DFT results

In$_3$OCl$_7$ in P3m1, trigonal by r2SCAN+rVV10 => in-plane (ab) hole effective mass 6.4 mₑ, hole effective mass along c 31 mₑ
VYO$_4$ in P4/nbm, tetragonal by r2SCAN => in-plane (ab) hole effective mass 2.8 mₑ, hole effective mass along c 16 mₑ
RhZnCa$_2$O$_6$ in P2$_1$/c, monoclinic by r2SCAN => m$_h$* (⊥ ab plane) 2.7 mₑ, m$_h$* along b 6.0 mₑ, effective hole mass parallel to a 6.6 mₑ
V$_2$K$_3$Br$_2$F$_5$ in I4/mmm, tetragonal by r2SCAN+U => in-plane (ab) hole effective mass 30 mₑ
PtGe$_3$P$_2$ in P1, triclinic by r2SCAN => hole effective mass m$_h$* at 23° to the [101] axis 0.14 mₑ, hole effective mass m$_h$* at 16° to the [11$\bar{1}$] axis 0.60 mₑ, hole effective mass m$_h$* at 21° to the [1$\bar{1}$$\bar{1}$] axis 0.80 mₑ
LiAsF$_6$ in R$\bar{3}$, rhombohedral by r2SCAN => in-plane (ab) hole effective mass 26 mₑ, hole effective mass along c 27 mₑ
Sc(O2)(PO4) in P21/c by r2SCAN => m$_h$* along b 3.7 mₑ, hole effective mass m$_h$* at 18° from the (100) normal 11 mₑ, effective mass of holes at 18° to the c-axis 13 mₑ
PbVO2(PO4) in P21/c by r2SCAN => m$_h$* along b 1.6 mₑ, m$_h$* (2° from a) 2.7 mₑ, effective mass of holes at 2° to the ab-plane normal 5.4 mₑ
K2CdGe2O6 in C2221 by r2SCAN => hole effective mass along c 1.6 mₑ, effective hole mass parallel to a 6.1 mₑ, m$_h$* along b 7.0 mₑ
CuLaBaSe$_3$ in Pnma, orthorhombic by r2SCAN+rVV10 => m$_h$* along b 1.0 mₑ, hole effective mass along c 1.4 mₑ, effective hole mass parallel to a 2.0 mₑ
Tl$_2$AgC$_2$O$_6$ in C2/m, monoclinic by r2SCAN => m$_h$* along b 0.18 mₑ, effective mass of holes at 27° to the ab-plane normal 12 mₑ
Hf$_3$Sr$_4$O$_{10}$ in Cmce, orthorhombic by r2SCAN => m$_h$* along b 4.2 mₑ, hole effective mass along c 4.3 mₑ, effective hole mass parallel to a 4.7 mₑ
Zr2FePtBi2 in I-42d by r2SCAN => in-plane (ab) hole effective mass 1.2 mₑ, hole effective mass along c 8.6 mₑ
V$_3$K$_5$F$_{14}$ in Cccm, orthorhombic by r2SCAN+U => m$_h$* along b 48 mₑ, effective hole mass parallel to a 48 mₑ
Nb$_2$Rb$_2$P$_2$S$_{11}$ in P2$_1$/m, monoclinic by r2SCAN+rVV10 => m$_h$* along b 1.9 mₑ, hole effective mass m$_h$* at 2° from the (100) normal 27 mₑ
double perovskite ReFeCa$_2$O$_6$ by r2SCAN+U => effective mass of holes at 3° to the ab-plane normal 0.69 mₑ, m$_h$* along b 6.3 mₑ, m$_h$* (3° from a) 6.4 mₑ